Simulation summary

bare Ni(111) substrate, ordered monolayer of the amine C8H19N (R-NH2 → RNH2*, R = octyl), Γ = 5.5 molecules nm⁻², 2/cell by BEEF-vdW on rev-vdW-DF2 geometries (remark: not checked against measurements; not every molecule is bonded to the surface) → reaction energy per molecule relative to the uncoated surface and gas-phase molecules (negative = favorable) -0.94 eV
interstitial H near the interface of amorphous HfO2 on amorphous SiO2, 0.1 Å into the amorphous HfO2 from interface 1, bonded to 1 O at charge +1, bonded to 1 Si at charge -1 by TASK (remark: one site in one model; includes a wider rearrangement of the stack; the H stays a proton, with its electrons on the stack's own atoms; not converged with the cell's size; the same calculation in HSE06 missed its lab check) → Hubbard U of the defect level, U_eff, with q = 0 as the middle charge state -3.12 eV
grain-boundary diffusion of Mn along the (11-24)[1-100] symmetric tilt boundary of hcp Ru by RPBE (remark: the same calculation in r2SCAN missed its lab check) → activation energy Q for diffusion parallel to [1-100], incl. any defect formation 2.42 eV, activation energy Q for diffusion parallel to [22-4-3], incl. any defect formation 2.03 eV, activation energy in the easiest direction minus the bulk value -2.60 eV, Ea,gb(min) − Ea,bulk + ΔE_seg -2.80 eV
MFM capacitor at V = 0 (film: Pca21 Hf₀.₅Zr₀.₅O₂ (001), both electrodes: TaN (111) with Ta termination), 8 cation layers thick, ordered alloy, rock-salt TaN strained to match the film, abrupt interfaces, single domain, polarization referenced to cubic fluorite, 1/2 extra N per outermost cation at the top interface, polarization pointing away from that interface by r2SCAN+rVV10 (remark: not checked against measurements; an electrode reconstructed; an electrode reconstructed in the reference capacitor) → n-type Schottky barrier shift at the top interface with respect to the stoichiometric case 0.03 eV
gas-phase formation of RuF₂(CO)₃ and HCl from RuClF(CO)₃ and HF by protonolysis by PBE0-D3(BJ)//ωB97X-D3(BJ) (remark: the same calculation in ωB97M-V missed its lab check on transition metals' reaction enthalpies) → ΔrH(298 K) 57.3 kJ mol⁻¹
gas-phase reaction Ru(PF3)4 → Ru(PF3)3 + PF3 by a collision-limit estimate on PBE0-D3(BJ) (remark: not checked against measurements; a ground state's spin is unsure) → log10 of the upper-bound first-order rate constant (s⁻¹) in the high-pressure limit at 200 °C -1.2, log10 of the upper-bound first-order rate constant (s⁻¹) in the high-pressure limit at 300 °C 2.4
single F adatom on monolayer h-BN by PBEsol (remark: not checked against measurements) → adsorption energy relative to the free atom (negative = bound) -2.120 eV
α-cristobalite SiO₂(101) surface with 4.9 single silanol groups per nm², band of the O-H stretch of weakly hydrogen-bonded OH bonded to Si (the lower in wavenumber of 2 such; one mode per cell) at the reacting site after the step O-SiMe3* + AlMe3 → O-AlMe2* + SiMe4 (earlier: SiMe3(NMe2) binds at O-H and loses NMe2 as HNMe2), 1.6 nm² per periodic cell by PBEsol (remark: such values missed their lab check in r2SCAN+rVV10; the product may have lower forms) → harmonic frequency ω 3562 cm⁻¹
NiAl (nickel monoaluminide) (space group Pm-3m), V randomly substituted for Al, 6% of Al sites or 2.8 defects per 100 total sites, initial magnetic moments parallel by LDA on PBEsol geometries → density of states at the Fermi level 0.44 states/(eV atom)
F-precovered Ir(211) (12.8 F per nm²) with adsorbed BH₃, slab cell with a surface area of 1.09 nm² by optB88-vdW//rev-vdW-DF2 (remark: the same calculation in rev-vdW-DF2 missed its lab check on clean surfaces; the layer rearranges into a higher form than its reference, and a lower one may exist) → binding energy to the surface (negative if bound) -1.72 eV
reaction Ni(EtCp)2* → Ni(cyclo[C(CHCH3)CHCHCHCH])(EtCp)* + H* on Al-terminated Ni2Al3(10-11) by rev-vdW-DF2 (remark: this method puts whole depositions too far uphill) → energy change of the surface reaction, each species adsorbed on its own -2.58 eV
hydroxylated rutile SnO2(110), with 4.7 terminal OH and 4.7 bridging OH per nm², reaction O-In(NMe2)2* + H2O → O-In(NMe2)(OH)* + HNMe2 (co-reactant's ligand exchange; following O-H* + In(NMe2)3 → O-In(NMe2)2* + HNMe2; the grafted In is bonded to one O and one OH of the surface), 1.29 nm² cell by r2SCAN+rVV10 (remark: sensitive to the slab's thickness; the starting fragment isn't quite the equation's) → qB(reacting In, TS) 1.85 e, qB(reacting N, TS) -1.19 e, qB(reacting O, TS) -1.23 e, qB(reacting H, TS) 0.56 e
a-GaZnO (Ga:Zn = 2:1), O atom (bonded to 2 Ga and 1 Zn at 1.82 to 1.98 Å), sample 6, generated by quenching, no defect introduced by LAK on r2SCAN geometries (remark: such values missed their lab check; a learned potential made the glass) → ¹⁷O quadrupole coupling constant (C_Q) 5.33 MHz
transition state for diffusion of O into the Si-terminated C49-TiSi2(021) surface, axes a < c < b, 1.2 O atoms/nm², between its most stable site on the surface and that up to 2.37 Å deep by rev-vdW-DF2 (remark: the real surface would probably be partly covered by its own adatoms; the saddle leads to a state with a displaced host atom) → wavenumber ν̃ of the lower of two localised O modes across the path in a static lattice 430 cm⁻¹, frequency ν of the stiffer of the two O vibrations perpendicular to the diffusion path, host held fixed 629 cm⁻¹
aqueous species La(C₂HO₄)(H₂O)₇²⁺, capped square antiprismatic, singlet, ligand bound by 2 carboxyl O, protonated at carboxyl O; ligand, in any protonation state: oxalate by ωB97M-V/SMD//B3LYP-D4 with no outer waters → lowest La–O(carboxyl) Wiberg bond index 0.21, La–O(ligand carboxyl) Wiberg bond order (max.) 0.30, smallest Wiberg bond order among the La–OH2 bonds 0.24, maximum La–OH₂ Wiberg bond index 0.25
HfH(CH₃O)₃···GeH₃OCH₃ product complex formed by gas-phase ligand exchange between Hf(CH₃O)₄ and GeH₄, spin singlet by PBE0-D3(BJ)//ωB97X-D3(BJ) (remark: not checked against measurements) → enthalpy relative to the separated reactants at 298 K 83.4 kJ mol⁻¹